Relaxed structures from a DFT study of an O vacancy near the interface of Al2SiO5 on GaN(0001)

They can include metastable forms and reference structures, such as a clean host or a free molecule. Learned potentials proposed many of the starting structures, and made any amorphous part.

A periodic cell (Al30Ga75H4N75O75Si15, charge +1, net moment 1 μB), relaxed in HSE06:
274
Lattice="11.4785 0 0 -0.4415 11.47 0 0.5053 -0.5656 23.5528" pbc="T T T"
N 3.584 0.921 0.044
N 0.465 1.66 0.071
N 2.696 3.959 0.105
N 8.073 5.548 0.09
N 10.277 7.846 0.076
N 7.232 8.596 0.066
N 0.989 10.133 0.056
N 9.375 10.867 0.088
Ga 8.456 0.724 0.494
Ga 5.384 1.489 0.497
Ga 3.632 7.531 0.546
Ga 7.573 3.727 0.552
Ga 4.51 4.508 0.589
Ga 1.422 5.296 0.645
Ga 9.87 6.007 0.627
Ga 6.689 6.816 0.637
Ga 5.846 9.831 0.572
Ga 2.811 10.555 0.606
Ga 2.24 2.188 0.701
Ga 10.683 2.998 0.656
Ga 0.582 8.329 0.667
Ga 8.932 9.079 0.736
Ga -0.338 11.377 0.727
N 8.47 0.684 2.484
N 5.399 1.439 2.485
N 7.6 3.732 2.526
N 3.617 7.557 2.547
N 5.848 9.876 2.541
N 2.293 2.186 2.628
N 10.688 2.974 2.605
N 4.513 4.49 2.565
N 1.428 5.29 2.598
N 9.825 6.036 2.585
N 6.723 6.803 2.597
N 0.561 8.328 2.602
N 2.757 10.613 2.57
N -0.349 11.373 2.647
N 8.946 9.096 2.654
Ga 6.717 0.183 3.173
Ga 3.649 0.92 3.202
Ga 8.909 2.459 3.181
Ga 5.836 3.219 3.168
Ga 2.752 3.991 3.198
Ga 11.142 4.761 3.219
Ga 8.046 5.518 3.186
Ga 4.945 6.281 3.175
Ga 1.885 7.059 3.239
Ga 10.274 7.812 3.24
Ga 7.156 8.588 3.211
Ga 4.081 9.335 3.182
Ga 1.002 10.111 3.241
Ga 9.347 10.896 3.233
Ga 0.527 1.695 3.254
N 6.725 0.175 5.143
N 8.925 2.452 5.145
N 5.839 3.217 5.137
N 8.053 5.516 5.149
N 4.949 6.282 5.142
N 3.641 0.926 5.168
N 0.54 1.689 5.204
N 2.747 3.983 5.163
N 11.145 4.753 5.171
N 1.872 7.059 5.191
N 10.273 7.823 5.191
N 7.16 8.588 5.17
N 4.077 9.346 5.156
N 0.99 10.116 5.194
N 9.363 10.889 5.188
Ga 11.576 -0.096 5.831
Ga 8.478 0.684 5.813
Ga 5.402 1.441 5.792
Ga 2.314 2.201 5.804
Ga 10.688 2.97 5.787
Ga 7.603 3.73 5.767
Ga 4.515 4.499 5.767
Ga 1.434 5.265 5.79
Ga 9.82 6.031 5.78
Ga 6.714 6.791 5.76
Ga 3.648 7.561 5.793
Ga 0.56 8.338 5.83
Ga 8.931 9.094 5.796
Ga 5.835 9.864 5.79
Ga 2.757 10.614 5.816
N 10.696 2.969 7.744
N 7.609 3.73 7.727
N 4.511 4.497 7.731
N 1.44 5.27 7.746
N 9.833 6.034 7.732
N 6.71 6.786 7.718
N 11.571 -0.104 7.803
N 8.483 0.68 7.782
N 5.4 1.439 7.758
N 2.308 2.194 7.778
N 3.651 7.558 7.753
N 0.578 8.353 7.796
N 8.941 9.086 7.756
N 5.833 9.861 7.757
N 2.748 10.612 7.789
Ga 11.155 4.752 8.349
Ga 8.054 5.527 8.31
Ga 7.166 8.566 8.344
Ga 6.716 0.165 8.399
Ga 3.642 0.919 8.403
Ga 0.525 1.691 8.387
Ga 8.937 2.475 8.384
Ga 5.838 3.235 8.355
Ga 2.753 3.991 8.371
Ga 4.956 6.269 8.373
Ga 1.893 7.049 8.376
Ga 10.284 7.817 8.369
Ga 4.072 9.333 8.404
Ga 9.354 10.862 8.423
Ga 0.994 10.135 8.476
N 8.072 5.548 10.249
N 5.835 3.248 10.304
N 2.74 3.989 10.345
N 11.177 4.753 10.302
N 1.914 7.041 10.34
N 10.337 7.802 10.316
N 7.158 8.545 10.278
N 6.702 0.159 10.391
N 3.642 0.917 10.374
N 0.503 1.69 10.352
N 8.948 2.502 10.353
N 4.945 6.247 10.36
N 4.068 9.309 10.371
N 9.311 10.858 10.4
N 0.989 10.17 10.516
Ga 5.395 1.469 10.946
Ga 2.282 2.192 10.877
Ga 7.607 3.805 10.901
Ga 1.436 5.276 10.941
Ga 9.836 6.028 10.86
Ga 6.74 6.762 10.885
Ga 5.853 9.812 10.923
Ga 8.462 0.728 10.965
Ga 10.71 3.009 10.98
Ga 4.505 4.471 10.988
Ga 3.65 7.532 10.99
Ga 0.602 8.321 10.957
Ga 8.927 9.015 10.989
Ga 11.48 -0.057 11.05
Ga 2.824 10.613 11.123
H 8.995 8.65 12.465
O 2.233 2.053 12.743
O 7.481 3.923 12.731
O 9.755 5.597 12.666
O 5.868 9.342 12.741
O 8.278 1.094 12.821
O 5.435 1.84 12.8
O 6.636 6.512 12.757
O 1.131 8.195 12.774
O 11.031 0.431 12.873
O 11.153 3.195 12.869
O 4.098 4.185 12.864
O 1.235 5.517 12.857
O 3.447 10.58 12.878
O 3.764 7.262 12.982
Al 7.094 2.333 13.413
Al 0.598 1.783 13.513
Al 11.154 4.875 13.455
Al 5.486 7.643 13.485
Al 3.845 2.223 13.591
Al 8.148 5.678 13.621
Al 2.154 6.767 13.776
Al 9.454 0.202 13.869
O 8.059 10.102 13.938
Si 0.6 8.908 14.16
Si 6.451 9.842 14.24
O 10.558 9.224 14.293
Si 4.24 4.741 14.399
O 1.44 10.253 14.37
Si 2.952 10.854 14.383
O 8.564 7.143 14.462
O 3.483 0.941 14.708
Al 8.972 8.725 14.789
O 5.998 8.444 14.939
O 8.555 4.577 14.958
O 5.909 11.093 15.037
O 7.086 2.345 15.085
O 4.042 3.27 15.114
O 3.016 5.622 15.07
O 1.083 7.583 15.067
O 0.775 1.701 15.18
O 11.128 5.246 15.223
O 9.667 0.782 15.436
O 3.563 10.278 15.839
Si 9.692 4.781 16
O 8.677 9.398 16.328
Al 11.522 6.742 16.446
Al 5.611 -0.388 16.632
Al 1.058 0.813 16.568
Si 6.649 2.434 16.578
Al 3.608 2.38 16.736
O 5.294 1.497 16.813
O 10.067 3.364 16.777
O 0.78 10.564 16.82
O 1.757 3.539 16.899
Al 9.475 1.402 16.985
Al 2.776 5.048 17.003
O 9.723 6.096 16.988
O 6.515 3.895 17.181
O 2.672 0.975 17.317
O 1.457 6.204 17.388
O 11.134 8.178 17.358
Al 2.658 10.637 17.391
O 7.761 1.638 17.531
Al 11.685 3.257 17.61
O 3.881 6.58 17.695
O 6.54 10.166 17.708
O 11.296 1.406 17.836
O 3.972 3.854 17.756
O 6.712 6.714 17.769
Si 8.165 9.743 17.764
Si 0.385 9.436 17.937
O 9.356 -0.242 18.222
Al 8.43 6.721 18.228
O 2.012 9.055 18.177
O 4.218 10.794 18.199
Al 2.408 7.329 18.446
Si 5.318 6.874 18.529
Al 5.529 4.069 18.606
O 8.449 8.459 18.711
O 11.298 4.108 19.064
Al 10.743 0.183 19.232
O 4.979 8.298 19.232
Al 5.458 10.05 19.194
O 11.253 10.238 19.16
O 8.828 5.303 19.28
Al 7.542 1.725 19.398
O 9.17 2.539 19.444
O 6.199 2.815 19.637
Si 9.779 4.086 19.635
O 5.336 5.566 19.566
O 7.097 0.068 19.97
O 2.071 6.945 20.045
O 10.692 0.907 20.894
O 5.346 10.004 21.063
O 1.741 -0.378 21.318
O 7.669 1.985 21.338
O 1.421 2.571 21.335
O 10.167 3.809 21.26
O 2.323 4.726 21.337
O 9.387 7.302 21.31
O 8.027 9.823 21.346
O 4.613 2.625 21.422
O 6.341 7.487 21.358
O 2.915 9.026 21.383
Al 9.446 2.149 21.525
Si 6.243 2.938 21.518
O 6.688 4.481 21.509
Al 5.65 5.868 21.518
O 0.305 6.035 21.495
Si 2.401 6.359 21.505
O 4.038 6.684 21.522
O 0.223 8.651 21.463
Si 6.749 10.777 21.474
Al 0.475 4.234 21.624
Al 4.598 8.436 21.561
Al 7.92 8.116 21.726
Al 0.832 0.99 21.764
Al 3.054 3.207 21.811
Si 1.512 9.588 21.834
Si 10.871 7.317 21.873
H 4.033 0.355 22.579
H 8.535 4.998 22.624
H 9.889 10.217 22.624
N 7.175 -0.352 23.249
N 9.468 1.932 23.428
N 6.318 2.685 23.424
N 2.311 6.521 23.389
N 11.689 4.171 23.543
N 5.468 5.711 23.546
N 4.626 8.739 23.515

A periodic cell (Al30Ga75H4N75O75Si15), relaxed in HSE06:
274
Lattice="11.4785 0 0 -0.4415 11.47 0 0.5053 -0.5656 23.5528" pbc="T T T"
N 3.581 0.924 0.038
N 0.46 1.662 0.067
N 2.688 3.962 0.094
N 8.066 5.55 0.089
N 10.28 7.845 0.076
N 7.231 8.597 0.057
N 0.991 10.136 0.051
N 9.375 10.868 0.086
Ga 8.454 0.724 0.5
Ga 5.379 1.491 0.499
Ga 3.629 7.532 0.536
Ga 10.677 3.004 0.646
Ga 7.564 3.73 0.55
Ga 4.499 4.513 0.588
Ga 1.413 5.299 0.632
Ga 9.867 6.003 0.62
Ga 6.684 6.819 0.632
Ga 5.844 9.829 0.565
Ga 2.814 10.554 0.598
Ga 2.236 2.191 0.695
Ga 0.584 8.33 0.663
Ga 8.93 9.079 0.73
Ga -0.338 11.378 0.723
N 8.466 0.688 2.483
N 5.393 1.444 2.481
N 7.593 3.738 2.519
N 3.612 7.562 2.535
N 5.843 9.88 2.531
N 2.287 2.192 2.618
N 10.683 2.98 2.593
N 4.505 4.498 2.558
N 1.422 5.296 2.584
N 9.82 6.039 2.576
N 6.716 6.808 2.589
N 0.558 8.333 2.595
N 8.941 9.099 2.645
N 2.754 10.618 2.559
N -0.351 11.378 2.639
Ga 6.71 0.186 3.171
Ga 3.64 0.925 3.197
Ga 0.522 1.702 3.25
Ga 8.905 2.467 3.176
Ga 5.828 3.228 3.164
Ga 2.745 3.998 3.196
Ga 11.139 4.767 3.215
Ga 8.04 5.524 3.184
Ga 4.939 6.288 3.175
Ga 1.881 7.062 3.234
Ga 10.27 7.816 3.234
Ga 7.15 8.592 3.208
Ga 4.076 9.339 3.178
Ga 1 10.116 3.238
Ga 9.345 10.898 3.227
N 6.716 0.183 5.134
N 8.92 2.465 5.133
N 5.83 3.232 5.124
N 8.044 5.525 5.142
N 4.942 6.293 5.135
N 4.069 9.354 5.143
N 3.629 0.935 5.156
N 0.534 1.698 5.195
N 2.739 3.992 5.154
N 11.141 4.761 5.161
N 1.866 7.065 5.18
N 10.264 7.83 5.181
N 7.151 8.595 5.16
N 0.986 10.125 5.185
N 9.36 10.893 5.172
Ga 11.57 -0.086 5.827
Ga 8.478 0.692 5.794
Ga 5.389 1.457 5.778
Ga 2.307 2.212 5.808
Ga 10.684 2.979 5.787
Ga 7.594 3.738 5.765
Ga 4.507 4.511 5.77
Ga 1.429 5.274 5.793
Ga 9.814 6.037 5.775
Ga 6.705 6.801 5.766
Ga 3.64 7.572 5.795
Ga 0.553 8.345 5.824
Ga 8.92 9.101 5.793
Ga 5.825 9.868 5.791
Ga 2.753 10.623 5.817
N 8.49 0.69 7.745
N 5.38 1.466 7.726
N 10.694 2.981 7.738
N 7.599 3.735 7.72
N 4.5 4.514 7.723
N 1.433 5.28 7.741
N 9.827 6.039 7.718
N 6.702 6.798 7.718
N 3.64 7.573 7.742
N 8.923 9.096 7.746
N 5.819 9.871 7.748
N 11.562 -0.088 7.791
N 2.301 2.211 7.777
N 0.565 8.364 7.775
N 2.745 10.625 7.78
Ga 6.71 0.199 8.348
Ga 8.048 5.535 8.306
Ga 3.637 0.933 8.405
Ga 0.522 1.702 8.393
Ga 8.934 2.476 8.371
Ga 5.82 3.252 8.36
Ga 2.749 4.01 8.391
Ga 11.151 4.763 8.355
Ga 4.938 6.286 8.391
Ga 1.885 7.064 8.385
Ga 10.271 7.827 8.351
Ga 7.148 8.58 8.36
Ga 4.059 9.337 8.43
Ga 9.346 10.869 8.417
Ga 0.987 10.147 8.462
N 8.072 5.546 10.236
N 6.704 0.227 10.275
N 8.951 2.49 10.333
N 5.816 3.271 10.306
N 11.168 4.761 10.308
N 4.928 6.27 10.346
N 1.89 7.064 10.319
N 10.306 7.815 10.285
N 7.135 8.562 10.304
N 3.637 0.935 10.37
N 0.505 1.701 10.36
N 2.738 4.014 10.361
N 4.052 9.316 10.39
N 9.307 10.855 10.396
N 0.976 10.188 10.469
Ga 9.831 6.045 10.841
Ga 8.44 0.712 10.949
Ga 5.399 1.475 10.942
Ga 2.288 2.216 10.895
Ga 7.598 3.789 10.854
Ga 6.708 6.768 10.882
Ga 0.576 8.341 10.929
Ga 5.836 9.883 10.893
Ga 11.482 -0.057 11.038
Ga 10.701 3.012 10.976
Ga 4.501 4.517 11.037
Ga 1.433 5.313 10.957
Ga 8.909 9.014 10.988
Ga 3.629 7.532 11.1
Ga 2.802 10.623 11.114
H 9.034 8.627 12.469
O 5.96 10.282 12.618
O 7.605 3.797 12.705
O 9.793 5.684 12.69
O 6.773 6.298 12.665
O 0.951 8.267 12.727
O 8.337 1.04 12.82
O 5.462 1.834 12.802
O 2.244 2.114 12.763
O 11.076 0.374 12.89
O 11.116 3.176 12.881
O 4.192 4.207 12.905
O 1.194 5.488 12.863
O 3.58 7.11 12.89
O 3.251 10.654 12.898
Al 7.129 2.234 13.413
Al 0.608 1.78 13.514
Al 11.148 4.855 13.479
Al 8.202 5.416 13.49
Al 3.89 2.345 13.599
Al 2.207 6.629 13.821
Al 9.487 0.133 13.87
O 8.124 10.023 13.986
Si 6.433 9.992 14.089
Al 6.216 6.923 14.246
Si 0.559 8.838 14.177
Si 4.469 4.91 14.425
Si 2.835 10.916 14.412
O 10.494 8.808 14.495
O 1.327 10.233 14.473
O 8.03 6.978 14.587
O 5.901 8.56 14.598
O 3.463 1.033 14.741
Al 8.811 8.559 14.826
O 8.763 4.488 14.877
O 1.196 7.553 15.049
O 7.191 2.359 15.087
O 4.261 3.34 15.11
O 3.04 5.527 15.101
O 6.498 -0.365 15.161
O 0.762 1.679 15.181
O 11.187 5.287 15.247
O 9.699 0.706 15.446
O 3.548 10.354 15.834
Si 9.771 4.781 16.027
Al 0.125 6.787 16.402
O 8.584 9.162 16.396
Al 1.121 0.913 16.622
Al 3.769 2.326 16.612
Si 6.738 2.42 16.575
Al 5.204 11.057 16.649
O 5.393 1.472 16.819
O 10.093 3.407 16.867
O 1.666 3.544 16.932
Al 2.75 4.986 16.924
O 9.695 6.139 16.948
O 0.809 10.654 16.93
Al 9.512 1.288 17
O 6.578 3.874 17.198
O 2.752 1.032 17.325
O 1.482 6.194 17.384
O 11.195 8.195 17.351
Al 2.677 10.674 17.406
O 7.829 1.623 17.556
Al 11.663 3.279 17.73
O 3.98 3.821 17.69
O 3.91 6.599 17.687
O 6.71 6.756 17.739
Si 8.158 9.666 17.812
O 6.554 10.119 17.767
O 11.29 1.406 17.892
Si 0.429 9.447 17.965
O 9.4 -0.319 18.195
Al 8.432 6.726 18.22
O 2.053 9.059 18.176
O 4.241 10.788 18.21
Al 2.431 7.316 18.426
Si 5.321 6.874 18.531
Al 5.514 4.045 18.573
O 8.458 8.428 18.817
O 11.305 4.109 19.211
Al 5.462 10.038 19.219
O 11.262 10.186 19.213
Al 10.758 0.132 19.254
O 8.827 5.316 19.275
O 4.986 8.285 19.28
Al 7.534 1.729 19.411
O 9.152 2.555 19.512
O 5.36 5.55 19.542
O 6.181 2.803 19.632
Si 9.748 4.102 19.696
O 7.121 0.064 19.975
O 2.074 6.954 20.032
O 10.679 0.894 20.9
O 5.355 10.011 21.077
O 1.741 -0.374 21.318
O 1.407 2.566 21.323
O 10.108 3.834 21.323
O 2.317 4.722 21.314
O 9.393 7.29 21.32
O 7.639 1.968 21.357
O 4.598 2.614 21.421
O 6.349 7.474 21.357
O 2.921 9.036 21.373
O 8.035 9.827 21.359
Al 9.422 2.148 21.528
Si 6.225 2.929 21.524
O 6.681 4.469 21.504
Al 5.65 5.86 21.513
O 0.313 6.041 21.488
Si 2.395 6.354 21.488
O 4.037 6.673 21.505
Al 4.602 8.426 21.536
O 0.228 8.65 21.47
Si 6.759 10.784 21.484
Al 0.457 4.234 21.579
Al 7.925 8.113 21.713
Al 0.822 0.988 21.765
Al 3.039 3.205 21.803
Si 1.517 9.591 21.83
Si 10.877 7.318 21.876
H 4.033 0.361 22.573
H 8.535 4.997 22.623
H 9.883 10.222 22.622
N 7.175 -0.349 23.255
N 9.458 1.93 23.428
N 6.304 2.688 23.427
N 2.31 6.523 23.374
N 11.686 4.173 23.522
N 5.465 5.711 23.537
N 4.625 8.737 23.5

A periodic cell (Al30Ga75H4N75O75Si15), relaxed in HSE06:
274
Lattice="11.4785 0 0 -0.4415 11.47 0 0.5053 -0.5656 23.5528" pbc="T T T"
N 3.577 0.919 0.041
N 0.455 1.659 0.069
N 2.68 3.959 0.097
N 8.06 5.548 0.091
N 10.274 7.843 0.078
N 7.225 8.592 0.061
N 0.986 10.133 0.052
N 9.37 10.864 0.086
Ga 8.449 0.72 0.498
Ga 5.376 1.486 0.499
Ga 7.557 3.726 0.548
Ga 3.624 7.528 0.533
Ga 10.671 3.002 0.646
Ga 4.493 4.508 0.588
Ga 1.408 5.298 0.635
Ga 9.861 6.003 0.623
Ga 6.677 6.815 0.633
Ga 5.838 9.825 0.565
Ga 2.811 10.549 0.596
Ga 2.231 2.187 0.696
Ga 0.58 8.327 0.664
Ga 8.924 9.076 0.732
Ga -0.342 11.375 0.723
N 8.466 0.686 2.483
N 5.393 1.441 2.482
N 7.592 3.737 2.519
N 3.611 7.559 2.537
N 5.842 9.877 2.533
N 2.287 2.189 2.62
N 10.682 2.979 2.595
N 4.504 4.495 2.56
N 1.422 5.295 2.589
N 9.819 6.038 2.579
N 6.715 6.806 2.591
N 0.558 8.331 2.597
N 8.941 9.097 2.648
N 2.754 10.614 2.56
N -0.351 11.375 2.64
Ga 6.712 0.184 3.169
Ga 3.642 0.922 3.195
Ga 0.521 1.699 3.248
Ga 8.904 2.465 3.174
Ga 5.828 3.226 3.163
Ga 2.744 3.996 3.196
Ga 11.138 4.765 3.216
Ga 8.04 5.522 3.183
Ga 4.938 6.286 3.174
Ga 1.881 7.061 3.236
Ga 10.271 7.815 3.236
Ga 7.15 8.59 3.208
Ga 4.076 9.336 3.178
Ga 1 10.113 3.238
Ga 9.345 10.896 3.228
N 6.723 0.182 5.133
N 8.924 2.464 5.132
N 5.835 3.231 5.125
N 8.049 5.526 5.143
N 4.946 6.292 5.136
N 4.074 9.352 5.147
N 3.635 0.932 5.155
N 0.537 1.695 5.194
N 2.743 3.991 5.157
N 11.144 4.761 5.165
N 1.872 7.066 5.184
N 10.272 7.83 5.184
N 7.158 8.594 5.163
N 0.99 10.122 5.187
N 9.365 10.892 5.176
Ga 11.576 -0.089 5.828
Ga 8.483 0.693 5.795
Ga 5.396 1.456 5.775
Ga 2.311 2.209 5.801
Ga 10.687 2.978 5.784
Ga 7.601 3.739 5.765
Ga 4.512 4.51 5.769
Ga 1.433 5.275 5.792
Ga 9.818 6.039 5.779
Ga 6.71 6.799 5.764
Ga 3.646 7.57 5.797
Ga 0.56 8.344 5.83
Ga 8.929 9.099 5.795
Ga 5.832 9.869 5.788
Ga 2.757 10.621 5.816
N 8.5 0.696 7.747
N 5.393 1.465 7.724
N 10.7 2.98 7.734
N 7.609 3.74 7.718
N 4.509 4.514 7.726
N 1.442 5.285 7.743
N 9.833 6.044 7.725
N 6.708 6.798 7.717
N 8.941 9.094 7.75
N 5.832 9.874 7.746
N 11.574 -0.094 7.794
N 2.308 2.207 7.768
N 3.653 7.571 7.752
N 0.581 8.362 7.789
N 2.751 10.624 7.782
Ga 6.723 0.201 8.35
Ga 11.156 4.761 8.347
Ga 8.054 5.538 8.313
Ga 7.163 8.579 8.35
Ga 3.648 0.935 8.397
Ga 0.528 1.701 8.386
Ga 8.94 2.484 8.38
Ga 5.835 3.251 8.357
Ga 2.754 4.003 8.375
Ga 4.953 6.283 8.392
Ga 1.899 7.064 8.39
Ga 10.288 7.826 8.37
Ga 4.072 9.344 8.418
Ga 9.354 10.873 8.417
Ga 0.998 10.145 8.476
N 8.074 5.561 10.242
N 6.721 0.228 10.282
N 0.512 1.698 10.347
N 8.957 2.511 10.341
N 5.834 3.271 10.3
N 2.738 4.001 10.34
N 11.18 4.759 10.292
N 1.926 7.06 10.346
N 10.344 7.81 10.311
N 7.156 8.563 10.284
N 3.655 0.937 10.358
N 4.945 6.262 10.37
N 4.069 9.326 10.383
N 9.316 10.865 10.388
N 0.994 10.182 10.499
Ga 5.417 1.479 10.939
Ga 2.292 2.202 10.884
Ga 7.61 3.814 10.898
Ga 1.436 5.293 10.936
Ga 9.84 6.035 10.852
Ga 6.739 6.784 10.898
Ga 5.868 9.885 10.877
Ga 11.486 -0.053 11.04
Ga 8.456 0.73 10.956
Ga 10.713 3.014 10.979
Ga 4.5 4.484 11.01
Ga 3.665 7.55 11.049
Ga 0.609 8.336 10.967
Ga 8.926 9.025 10.991
Ga 2.827 10.64 11.123
H 9.031 8.641 12.46
O 5.938 10.146 12.623
O 2.258 2.046 12.748
O 7.534 3.88 12.73
O 9.771 5.58 12.653
O 6.713 6.44 12.728
O 8.337 1.079 12.813
O 5.473 1.846 12.792
O 1.197 5.526 12.836
O 1.133 8.24 12.779
O 11.068 0.401 12.867
O 11.166 3.176 12.87
O 4.086 4.166 12.864
O 3.331 10.711 12.894
O 3.725 7.185 12.982
Al 7.139 2.294 13.411
Al 0.62 1.763 13.508
Al 11.153 4.854 13.463
Al 3.893 2.319 13.569
Al 8.189 5.634 13.607
Al 2.137 6.719 13.795
Al 5.427 6.994 13.823
Al 9.486 0.148 13.865
O 8.116 10.056 13.957
Si 6.446 9.9 14.095
Si 0.616 8.924 14.182
O 10.568 9.196 14.34
Si 4.318 4.861 14.397
Si 2.93 10.94 14.42
O 8.57 7.092 14.489
O 1.44 10.271 14.464
O 5.937 8.444 14.588
O 3.534 1.048 14.774
Al 8.963 8.689 14.798
O 8.58 4.545 14.961
O 7.177 2.303 15.09
O 4.218 3.333 15.092
O 2.899 5.504 15.066
O 1.096 7.579 15.066
O 0.81 1.657 15.167
O 11.119 5.253 15.228
O 6.039 11.014 15.155
O 9.708 0.748 15.43
O 3.582 10.342 15.849
Si 9.696 4.781 16.019
Al 11.528 6.754 16.433
O 8.661 9.29 16.367
Al 1.117 0.922 16.633
Al 3.785 2.269 16.575
Si 6.73 2.406 16.575
Al 5.225 11.021 16.663
O 5.4 1.439 16.819
O 10.032 3.382 16.843
O 1.587 3.538 16.933
Al 2.677 4.949 16.917
O 0.805 10.653 16.911
Al 9.503 1.329 16.983
O 9.724 6.096 17.013
O 6.53 3.856 17.189
O 2.753 1.018 17.328
O 11.159 8.209 17.328
O 1.447 6.191 17.382
Al 2.677 10.663 17.407
O 7.821 1.626 17.563
Al 11.595 3.282 17.73
O 3.935 3.788 17.655
O 3.892 6.594 17.673
O 6.701 6.736 17.774
Si 8.178 9.689 17.793
O 6.557 10.102 17.766
O 11.276 1.414 17.891
Si 0.41 9.45 17.944
O 9.38 -0.291 18.217
Al 8.42 6.719 18.234
O 2.033 9.047 18.159
O 4.24 10.767 18.22
Al 2.414 7.306 18.415
Si 5.299 6.854 18.532
Al 5.465 4.021 18.562
O 8.47 8.432 18.774
O 11.261 4.126 19.203
Al 5.463 10.016 19.221
O 11.258 10.196 19.198
Al 10.747 0.14 19.251
O 8.783 5.321 19.314
O 4.97 8.266 19.292
Al 7.521 1.721 19.41
O 9.131 2.562 19.528
O 5.309 5.522 19.54
O 6.16 2.792 19.63
Si 9.716 4.113 19.717
O 7.11 0.056 19.977
O 2.069 6.948 20.026
O 10.671 0.895 20.901
O 5.352 9.997 21.079
O 1.734 -0.375 21.321
O 1.393 2.566 21.328
O 10.099 3.835 21.337
O 2.306 4.719 21.317
O 9.388 7.29 21.321
O 7.624 1.958 21.36
O 4.583 2.606 21.426
O 6.344 7.458 21.355
O 2.912 9.029 21.375
O 8.027 9.816 21.359
Al 9.41 2.145 21.526
Si 6.211 2.92 21.518
O 6.669 4.459 21.503
Al 5.637 5.848 21.505
O 0.31 6.042 21.492
Si 2.384 6.351 21.485
O 4.027 6.666 21.511
Al 4.594 8.416 21.527
O 0.22 8.652 21.47
Si 6.753 10.776 21.483
Al 0.446 4.233 21.589
Al 7.915 8.104 21.718
Al 0.812 0.986 21.766
Al 3.027 3.202 21.805
Si 1.511 9.589 21.83
Si 10.871 7.319 21.878
H 4.03 0.358 22.575
H 8.531 4.996 22.626
H 9.878 10.216 22.623
N 7.17 -0.355 23.256
N 9.451 1.927 23.429
N 6.297 2.684 23.429
N 2.303 6.519 23.378
N 11.68 4.172 23.529
N 5.459 5.705 23.539
N 4.62 8.731 23.499
